Calculated properties

| Compound | Symmetry | Case | Functional | HSE06+G0W0 band gap [eV] | Smallest same-spin direct gap from G0W0 on top of HSE06 [eV] | CBM spin splitting ΔE_CBM (G₀W₀/HSE06) [eV] | Valence band edge spin splitting (HSE06+G0W0) [eV] | experiment |
|---|---|---|---|---|---|---|---|---|
| CrF6Fe | R-3 | start: HSE06 | G0W0 from HSE06 | 5.99 | 6.00 | 2.39 | 1.68 | - |
| rock salt MnSe | - | start: HSE06 | G0W0 from HSE06 | 2.66 | 3.24 | 0.00 | 0.00 | band gap 2.5 eV (NaCl type) |
| Fe2LiNiO4 | P1 | start: HSE06 | G0W0 from HSE06 | 0.97 | 1.06 | 1.57 | 2.03 | - |
| rutile F2Mn | P4_2/mnm | start: HSE06 | G0W0 from HSE06 | 7.22 | 7.24 | 0.00 | 0.00 | band gap 9.0 eV (rutile) |
| Al2CoFe3O8 | Imm2 | start: HSE06 | G0W0 from HSE06 | 1.96 | 3.82 | 1.73 | 1.86 | - |
| CoCrF6 | P-1 | start: HSE06 | G0W0 from HSE06 | 3.89 | 3.92 | 3.98 | 2.03 | - |